a mean-field microkinetic model on rev-vdW-DF2 (worse than guessing on published processes) predicts that thermal ALD of NiAl on Al/Ni-terminated NiAl(110) from Ni(iPr-amd)2, then Al(N(CH3)2)3, then H2 (doses: 10 Pa for 2 s then 100 Pa for 10 s then 100 Pa for 10 s, with 5 s purges, iPr-amd: N,N'-diisopropylacetamidinate) (remark: this model missed its lab check; the precursor already loosens a ligand as it lands; the model has no sink for the precursor's carbon, so any that stays limits growth; the cycles deposit an excess of the co-reactant's metal, off the film's composition; the amount may depend on the film's assumed reach; the co-reactant alone keeps depositing its own metal) has a net Al gain per ALD cycle at a substrate temperature of 300 °C of 67 atoms/nm², a net Ni gain per ALD cycle at a substrate temperature of 300 °C of 5.2 atoms/nm², a net Al gain per ALD cycle at a substrate temperature of 400 °C of 1600 atoms/nm² and a net Ni gain per ALD cycle at a substrate temperature of 400 °C of 4.7 atoms/nm².
a mean-field microkinetic model on r2SCAN+rVV10//rev-vdW-DF2 (worse than guessing on published processes) gives thermal ALD of CuAl on Al/Cu-terminated η2-CuAl(001) (axes b < c < a) from Cu(dmap)2, then Al(CH3)3, then H2 (doses: 10 Pa for 2 s then 100 Pa for 10 s then 100 Pa for 10 s, with 5 s purges, dmap: 1-dimethylamino-2-propoxide) (remark: this model missed its lab check; growth from the precursor alone may be false; the precursor already loosens a ligand as it lands; the model has no sink for the precursor's carbon, so any that stays limits growth; saturation is unsure, as dense layers rebuild the surface; unlimited, CVD-like growth from an endless supply of gas, off the film's composition, with solid C favoured) a net Al gain per ALD cycle at a substrate temperature of 300 °C of 4.3 atoms/nm² and a net Cu gain per ALD cycle at a substrate temperature of 300 °C of 6.8 atoms/nm².
a mean-field microkinetic model on RPBE//rev-vdW-DF2 (worse than guessing on published processes) predicts that thermal ALD of RuAl on Al/Ru-terminated RuAl(110) from Ru(tmm)(CO)3, then AlH3(N(CH3)3) (doses: 10 Pa for 2 s then 100 Pa for 10 s, with 5 s purges, tmm: trimethylenemethane) (remark: this model missed its lab check; the model has no sink for the precursor's carbon, so any that stays limits growth; the cycles deposit an excess of the co-reactant's metal, with solid C favoured; the co-reactant alone keeps depositing its own metal) has a net Al gain per ALD cycle at a substrate temperature of 100 °C of 1500 atoms/nm², a net Ru gain per ALD cycle at a substrate temperature of 100 °C of 0.00 atoms/nm², a net Al gain per ALD cycle at a substrate temperature of 200 °C of 300000 atoms/nm², a net Ru gain per ALD cycle at a substrate temperature of 200 °C of 0.016 atoms/nm², a net Al gain per ALD cycle at a substrate temperature of 300 °C of 1.2e+07 atoms/nm² and a net Ru gain per ALD cycle at a substrate temperature of 300 °C of 0.025 atoms/nm².
a mean-field microkinetic model on rev-vdW-DF2 (worse than guessing on published processes) predicts that a thermal ZrCl4/Al(CH3)3/H2 ALD process for ZrAl3 on the Al-terminated (110) face of D0₂₃-type ZrAl3 (doses: 10 Pa for 2 s then 100 Pa for 10 s then 100 Pa for 10 s, with 5 s purges) (remark: this model missed its lab check; saturation is unsure, as dense layers rebuild the surface; no growth of ZrAl3, with solid ZrH2 favoured; that may be false, as this functional puts deposition too far uphill) has a net Al gain per ALD cycle at a substrate temperature of 100 °C of -0.0095 atoms/nm² and a net Zr gain per ALD cycle at a substrate temperature of 100 °C of 0.0083 atoms/nm².
a mean-field microkinetic model on r2SCAN+rVV10//rev-vdW-DF2 (worse than guessing on published processes) predicts that thermal ALD of Ni2Al3 on Al-terminated Ni2Al3(10-11) from Ni(CH2CHCH2)Cp, then AlH3(N(CH3)3) (doses: 10 Pa for 2 s then 100 Pa for 10 s, with 5 s purges) (remark: this model missed its lab check; growth from the precursor alone may be false; the model has no sink for the precursor's carbon, so any that stays limits growth; some by-products' volatility is assumed; the cycles deposit an excess of the co-reactant's metal, off the film's composition, with solid Al4C3 favoured; the co-reactant alone keeps depositing its own metal) has a net Al gain per ALD cycle at a substrate temperature of 400 °C of 1.1e+07 atoms/nm² and a net Ni gain per ALD cycle at a substrate temperature of 400 °C of 0.44 atoms/nm².